Computed values

Ti3In (I4/mmm), (100) surface, 6.0 Å slab by DFT (LDA) -> N(E) within ~0.2 eV of EF 1.708 states/eV per atom
CaBi, (10-10) film, roughly 13 Å in thickness, outermost Ca sites occupied by Ba by DFT (PBEsol) -> average distance from each atom to its closest neighbor 3.247 Å, thickness d from the bottommost to the topmost atom 11.71 Å, distance from a substituted site to the nearest host atom in the film 3.365 Å
Mg2Cd2Se3Te (R3m), (11-20) surface, 8.7 Å film by r2SCAN+D3(BJ)-ATM -> VBM depth below vacuum 5.88 eV
ScPd6Sb (P4/mmm), Ga_Sb, 1 out of 4 by r2SCAN+SOC (remark: doubtful: it includes the strain energy of another functional's geometry) -> substitution energy E_sub -0.47 eV
BaRuO4F (C2/m), Os substituting for Ru, 1 in 4 by PBEsol+U -> cell spin magnetic moment 4 Bohr magnetons, largest single-site spin moment (m_max) 0.592 Bohr magnetons
La2Pd4CuGa3 (P-4m2), neutral Pd vacancy (site 3 of 3), 30-atom cell, from the pure elements by r2SCAN+D3(BJ)+SOC (remark: doubtful: it includes the strain energy of another functional's geometry) -> E_form 1.65 eV
CuBC4N4 (P-43m), Au substituting for B, 1 in 4 by r2SCAN+D3(BJ) -> calculated largest energy gap near the Fermi level 1.689 eV, calculated gap between the highest occupied and lowest unoccupied levels 1.689 eV
Ru2CoCuAl4, (110) film, roughly 8 angstroms thick by optPBE-vdW -> E_vac − EF 4.88 eV
MgTi2Rh3 (P4/mmm), V_Ti^0, vs. pure elements, 24 atoms/cell by PET-OMAD-S (machine-learned potential) -> E_form 2.33 eV
Ba2SrS3 (P-3m1), (10-10) surface, 15.2 Å slab by SCAN (remark: doubtful: it includes the strain energy of another functional's geometry) -> surface energy σ 1.02 J m-2
Y3Ir2Pd (Cmmm) by WC -> N(E) within ~0.4 eV of EF 0.449 states/eV per atom
Sr2SnS3 (C2/c), (001) surface, 11.9 Å slab by SG4 -> calculated VBM–CBM gap 1.95 eV
Ge2Si5C (P3m1) by WC -> N(E) within ~0.4 eV of EF 0.099 states/eV per atom
cadmium dibromide (CdBr2) (R-3m), sheet, 1-layer by HSE12s -> VBM depth below vacuum 8.23 eV
VNi (P4/nmm), Au substituting for Ni, 1 in 16 by DFT (PBEsol) -> N(E) within ~0.4 eV of EF 0.972 states/eV per atom
SrTeO4 (C2/c), (001) surface, 8.2 Å film by DFT (LDA) (remark: doubtful: it includes the strain energy of another functional's geometry) -> surface energy σ 1.05 J m-2
ScPt2Zn3 (P6/mmm), V_Sc^0, 36 atoms per supercell by DFT (r2SCAN) -> N(E) within ~0.4 eV of EF 0.448 states/eV per atom
Mg4IrPtSi2 (P-6m2), (11-20) surface, 10.5 Å slab by DFT (r2SCAN) -> E_vac − EF 4.33 eV
Y3AgAl3Ge2 (P-62m) by BEEF-vdW (remark: doubtful: it includes the strain energy of another functional's geometry) -> heat of formation -0.60 eV atom⁻¹
Ta4Al5 (I4/mmm), V_Ta^0, 27-atom supercell, Ta-rich conditions by DFT (PBEsol) -> E_form 2.16 eV
Mn4CuS8 (F-43m), (001) surface, 9.2 Å slab by DFT (PBEsol) (remark: not the ground state; doubtful) -> largest single-site spin moment (m_max) 1.992 Bohr magnetons
WNi3 (I4/mmm), (100) surface, 3.5 Å slab by mBEEF -> N(E) within ~0.2 eV of EF 1.232 states/eV per atom
ScHf3Pt2, (110) film, about 8 Å thick, orientation given in the ordered crystal's axes, with yttrium in place of the outermost scandium by DFT (r2SCAN) -> N(E) within ~0.2 eV of EF 0.783 states/eV per atom
CuGaSiSe4 (I-4), Cd_Ga, 1 out of 5 by DFT (r2SCAN) -> substitution energy E_sub 0.85 eV
La3InSn3 (P-1), V_La^0 (8-fold site), 28 atoms per supercell by BEEF-vdW -> N(E) within ~0.4 eV of EF 0.727 states/eV per atom
Y5Co2Si (Fmmm), Zn_Co (site 1 of 2), 1 out of 8 by AM05 -> N(E) within ~0.4 eV of EF 1.046 states/eV per atom
MgZnSn2As4 (I-4), Pb_Sn (site 1 of 2), 1 out of 10 by DD-PBE0 -> calculated largest energy gap near the Fermi level 0.536 eV, calculated gap between the highest occupied and lowest unoccupied levels 0.536 eV
YbCo2 (Fd-3m), Ni substituting for Co, 1 in 16 by DFT (PBEsol) -> spin polarization near the Fermi level -57.18 %, largest single-site spin moment (m_max) 1.376 Bohr magnetons
TiMnPtAl (F-43m), (110) surface, 6.3 Å slab by DFT (PBEsol) -> surface energy σ 2.24 J m-2
ScAgGa (P63/mmc), (11-20) surface, 6.7 Å slab by DFT (r2SCAN) -> average distance from each atom to its closest neighbor 2.724 Å, vertical distance between the film's topmost and bottommost nuclei 4.759 Å, shortest interatomic distance d_min 2.593 Å
NaAlSe2 (C2/m), (001) surface, 16.9 Å slab by HISS -> calculated VBM–CBM gap 4.03 eV
NbPtGe (P-6m2), (11-20) surface, 10.8 Å slab by DFT (LDA) (remark: doubtful: it includes the strain energy of another functional's geometry) -> surface energy σ 1.90 J m-2